DFT results

RbTlTe (P21/m) was studied in r²SCAN+rVV10, where its net magnetic moment μ equals 0.0 Bohr magnetons per atom. Within r2SCAN, orthorhombic LaPdSn₂ (Cmcm) is found to have a net magnetic moment μ of 0.0 Bohr magnetons per atom. Within PBE, Mg2Ta2Os3Pt (P42/mcm) is found to have a net magnetic moment μ of 0.0 Bohr magnetons per atom. Within r2SCAN, Sr2NbMoO6 (I4/m) is found to have a net magnetic moment μ of 0.0 Bohr magnetons per atom. YBe2Si2 (I4/mmm) was studied in r2SCAN, where its net magnetic moment μ equals 0.0 Bohr magnetons per atom. cubic WOs (Pm-3m) was studied in PBE, where its net magnetic moment μ equals 0.0 Bohr magnetons per atom. rhombohedral Bi₄S₃ (R3m) was studied in r²SCAN+rVV10, where its net magnetic moment μ equals 0.0 Bohr magnetons per atom. Within r²SCAN+rVV10, tetragonal sodium tetrachlorozincate (I-42d) is found to have a net magnetic moment μ of 0.0 Bohr magnetons per atom. orthorhombic Ce₃Ni₂Si₈ (Cmmm) was studied in PBE, where its net magnetic moment μ equals 0.1 Bohr magnetons per atom. LaRhTe (R3m) was studied in r2SCAN, where its net magnetic moment μ equals 0.0 Bohr magnetons per atom. Within PBE, monoclinic LiBaInP₂ (P2₁/c) is found to have a net magnetic moment μ of 0.0 Bohr magnetons per atom. Within r²SCAN+rVV10, monoclinic CoPdBr₅ (C2/c) is found to have a net magnetic moment μ of 0.0 Bohr magnetons per atom. triclinic CsAs₄O₆F (P1) was studied in r²SCAN+rVV10, where its net magnetic moment μ equals 0.0 Bohr magnetons per atom. trigonal Mn₃Fe₂Co (P3m1) was studied in r2SCAN, where its net magnetic moment μ equals 0.1 Bohr magnetons per atom. cubic Cs₃AlBrCl₅ (F-43m) was studied in r2SCAN, where its net magnetic moment μ equals 0.0 Bohr magnetons per atom. Within r²SCAN+rVV10, tetragonal RaIBr (P4/nmm) is found to have a net magnetic moment μ of 0.0 Bohr magnetons per atom. cubic MnNiGe (F-43m) was studied in r2SCAN, where its net magnetic moment μ equals 1.1 Bohr magnetons per atom. orthorhombic YIrBe (Pnma) was studied in r2SCAN, where its net magnetic moment μ equals 0.0 Bohr magnetons per atom. Within r²SCAN+rVV10, cubic Li₆PdBr₈ (Fm-3m) is found to have a net magnetic moment μ of 0.0 Bohr magnetons per atom. Within r2SCAN, trigonal Ag₅In₂O₆ (P-31m) is found to have a net magnetic moment μ of 0.0 Bohr magnetons per atom. Within HSEsol, Al2Se3 (Pca21) is found to have a net magnetic moment μ of 0.0 Bohr magnetons per atom. cubic LiTiPtGa (F-43m) was studied in r2SCAN, where its net magnetic moment μ equals 0.0 Bohr magnetons per atom. V3AuC (Pm-3m) was studied in r2SCAN, where its net magnetic moment μ equals 0.0 Bohr magnetons per atom. orthorhombic nickel trialuminide (Cmcm) was studied in r2SCAN, where its net magnetic moment μ equals 0.0 Bohr magnetons per atom. LiSiBO4 (Pc) was studied in PBE, where its net magnetic moment μ equals 0.0 Bohr magnetons per atom. Within r2SCAN, cubic NaBaCrH₆ (F-43m) is found to have a net magnetic moment μ of 0.0 Bohr magnetons per atom. tetragonal BaNi₂F₆ (P4/mmm) was studied in r²SCAN+U, where its net magnetic moment μ equals 0.0 Bohr magnetons per atom. tetragonal MnSbO₄ (I4₁/a) was studied in HSE06+D3, where its net magnetic moment μ equals 0.7 Bohr magnetons per atom. Within r²SCAN+U+rVV10, WTcBr6 (P-31m) is found to have a net magnetic moment μ of 0.0 Bohr magnetons per atom. monoclinic BaLa₃Fe₄O₁₂ (Cm) was studied in r²SCAN+U (remark: the magnetic order is undecided), where its net magnetic moment μ equals 0.5 Bohr magnetons per atom. Within vdW-DF3-opt2, tetragonal TlCuSe (P4/nmm) is found to have a net magnetic moment μ of 0.0 Bohr magnetons per atom. Within r2SCAN, hexagonal YNi₂ (P6/mmm) is found to have a net magnetic moment μ of 0.0 Bohr magnetons per atom.